{"formula": "reaction WOBr(g) + e⁻ → WO⁺(g) + Br(g) + 2e⁻", "xc": "r2SCAN-D4//ωB97X-D3(BJ)", "remark": "not checked against measurements", "0 K thermochemical limit for the reaction [eV]": 11.94}
{"formula": "gas-phase ion-pair formation e⁻ + AcOtBu → (CH3)3COCO⁺ (as loosely held pieces) + CH3⁻ + e⁻", "case": "parent molecule: tert-butyl acetate", "xc": "B2GP-PLYP-D3(BJ)//ωB97X-D3(BJ)", "remark": "not checked against measurements", "0 K thermochemical limit for the reaction [eV]": 9.47}
{"formula": "gas-phase reaction [Ta(OH)5]2 → 2 Ta(OH)5", "xc": "r2SCAN-D4//PBE0-D3(BJ)", "remark": "not checked against measurements", "enthalpy change of dissociation at 298 K [kJ mol⁻¹]": 143.7}
{"formula": "gaseous PtCl2", "case": "name: platinum dichloride", "xc": "ωB97M-V//ωB97X-D3(BJ)", "Pt 5d contribution to the hole orbital after ionisation without geometry relaxation [%]": 52, "Pt 6s contribution to the hole orbital after ionisation without geometry relaxation [%]": 34, "Cl 3p contribution to the hole orbital after ionisation without geometry relaxation [%]": 13, "hole-orbital RMS radius (vertical ionisation) [Å]": 1.4}
{"formula": "amorphous In-Ga-Zn oxide (In:Ga:Zn = 1:1:4)", "case": "Zn atom (bonded to 5 O at 1.97 to 2.39 Å), defect-free, quenched sample 4", "xc": "HSE06 on r2SCAN geometries", "remark": "such values missed their lab check; a learned potential made the glass", "⁶⁷Zn quadrupole coupling C_Q (eQV_zz/h) [MHz]": 28.1}
{"formula": "β-Si3N4", "sg": "P63/m", "case": "C on Si's site next to C on Si's site, charge -1, spin 1/2, about C1 symmetry, nucleus: C with 3 N at 1.45 to 1.47 Å, part of the defect and with the most spin", "xc": "DD-PBE0 on HSE06 geometries", "remark": "this charge is never the stable one", "A_iso(¹³C) [MHz]": 256, "dipolar part of the ¹³C hyperfine interaction, (A∥ − A_iso)/2 [MHz]": 74.0, "spin-up minus spin-down electron count in the atom's Voronoi cell [electrons]": 0.650}
{"formula": "dissociative electron ionisation of an isolated InBr3(C2H4) molecule giving neutral InBr2(C2H4), Br⁺ and 2 outgoing electrons", "xc": "PBE0-D3(BJ)//ωB97X-D3(BJ)", "remark": "not checked against measurements", "0 K thermochemical limit for the reaction [eV]": 15.01}
{"formula": "diamond cubic Si", "sg": "Fd-3m", "case": "Pd on Si's site next to interstitial H, net spin 1 μB at charge 0 and 0 μB at charge -1", "xc": "DD-r2SCAN", "remark": "the spin is unsure", "E(−/0) - E_VBM [eV]": 0.80, "E_CBM - E(−/0) [eV]": 0.35}